First-principles data

monoclinic HRbSi (P2$_{1}$/m) / r²SCAN+rVV10 / mean atomic volume: 23.6 Å³/atom